wet-etch step in which aqueous HF2⁻ breaks the Si-H bond of the silicon model cluster Si(SiH3)(OH)2-H, associative pathway, 3 additional explicit waters, etchant concentration 1 mol/L by DLPNO-CCSD(T)/CBS//B3LYP-D4 plus ωB97M-V/SMD solvation (remark: this method missed its lab check) -> activation free energy at 25 °C (largest rise from the reactants or any earlier minimum) 55.5 kJ mol⁻¹, log₁₀(k_TST/s⁻¹) per bond (25 °C, [etchant] = 1 M) 3.1
the aqueous cleavage of the Si-N bond of SiF3-N(SiH3)2 (a cluster model of silicon nitride) by water, 3 further explicit waters, in pure water, an alternative to the lowest path found, associative path by PBE0-D3(BJ)/SMD//B3LYP-D4 (remark: this method missed its lab check; ωB97M-V's Si-N barriers are far below those from measured etch rates) -> activation free energy at 25 °C (largest rise from the reactants or any earlier minimum) 36.4 kJ mol⁻¹
aqueous reaction Si(OH)3-CH3 + H2O (Si–C cleavage, low-k organosilicate cluster model), 3 further explicit waters, in pure water, a second alternative to the lowest path found, dissociative path by PBE0-D3(BJ)/SMD//B3LYP-D4 (remark: this method missed its lab check) -> activation free energy at 25 °C (largest rise from the reactants or any earlier minimum) 194.3 kJ mol⁻¹
oxidation of the Si-H bond in the SiGe cluster model Si(GeH3)2(OH)-H by aqueous peracetic acid, 3 more waters included explicitly, 1 mol dm⁻³ etchant, oxidation proceeds stepwise by PBE0-D3(BJ)/SMD//B3LYP-D4 (remark: this method missed its lab check) -> activation free energy at 25 °C (largest rise from the reactants or any earlier minimum) 84.4 kJ mol⁻¹, log₁₀(k_TST/s⁻¹) per bond (25 °C, [etchant] = 1 M) -2.0
aqueous cleavage of the Sb-O bond of Sb(OH)2-OSb(OH)2 (a cluster model of the native oxide of a III-V compound of Sb) by HF, associative pathway, second alternative to the lowest one located, 3 additional explicit waters, etchant concentration 1 mol/L by ωB97M-V/SMD//B3LYP-D4 (remark: this method missed its lab check; rough, as a constrained structure stands in for a saddle) -> activation free energy at 25 °C (largest rise from the reactants or any earlier minimum) 52.1 kJ mol⁻¹
solution-phase oxidation by HO2⁻ of the Ga–P linkage in Ga(OH)2(H2O)–PH2 (a cluster mimicking GaP, with water as solvent), 3 more waters included explicitly, 1 mol dm⁻³ etchant, oxidation proceeds stepwise by PBE0-D3(BJ)/SMD//B3LYP-D4 (remark: this method missed its lab check; B3LYP-D4 and ωB97M-V disagree, so the saddle may be misplaced; the metal has fewer neighbors than in many solids, so may react far more easily than its film; the metal may hold too few waters; ωB97M-V's barriers on metals are below measured ones) -> activation free energy at 25 °C (largest rise from the reactants or any earlier minimum) 88.7 kJ mol⁻¹, log₁₀(k_TST/s⁻¹) per bond (25 °C, [etchant] = 1 M) -2.7
B–N bond cleavage in B(OH)2-NHSiH3 (a cluster model of SiBN) by F⁻ in aqueous solution, with 3 extra explicit water molecules and 1 M etchant, via an associative route other than the lowest route identified by ωB97M-V/SMD//B3LYP-D4 (remark: this method missed its lab check) -> activation free energy at 25 °C (largest rise from the reactants or any earlier minimum) 80.1 kJ mol⁻¹
aqueous HF/acetic acid etch step that breaks the Si-O bond of the SiO2 model cluster Si(OSiH3)F2-OSiH3, extra explicit H2O: 3, etchant: 1 mol/L, preassociated, mechanism: associative by ωB97M-V/SMD//B3LYP-D4 (remark: this method missed its lab check) -> activation free energy at 25 °C (largest rise from the reactants or any earlier minimum) 36.1 kJ mol⁻¹, log10 k (Eyring, per bond, k in s⁻¹, 25 °C, 1 M preassociated etchant) 6.5